Calculated properties

compound  space group  functional  result
YSc2N3  P-3m1  r²SCAN  elastic constant C13 90.72 GPa; elastic constant C33 407.6 GPa; elastic constant C44 145.3 GPa; Poisson's ratio (Hill average) 0.198; longitudinal speed of sound in a polycrystal 8.930 km/s; transverse speed of sound in a polycrystal 5.482 km/s
hexagonal indium gallium aluminum oxide (In2GaAlO6)  P-6m2, #187  r²SCAN  elastic constant C13 143.1 GPa; elastic constant C33 315.7 GPa; elastic constant C44 112.1 GPa; Poisson's ratio (Hill average) 0.308; longitudinal speed of sound in a polycrystal 7.170 km/s; transverse speed of sound in a polycrystal 3.780 km/s
trigonal Ge3Br2I4  P-3m1, #164  optB88-vdW  elastic constant C13 10.06 GPa; elastic constant C33 24.64 GPa; elastic constant C44 6.09 GPa; Poisson's ratio (Hill average) 0.287
trigonal SrCeO3 (strontium cerate)  P3m1, #156  PBEsol+U  elastic constant C13 71.79 GPa; elastic constant C33 125.9 GPa; elastic constant C44 56.75 GPa; Poisson's ratio (Hill average) 0.352; longitudinal speed of sound in a polycrystal 5.161 km/s; transverse speed of sound in a polycrystal 2.468 km/s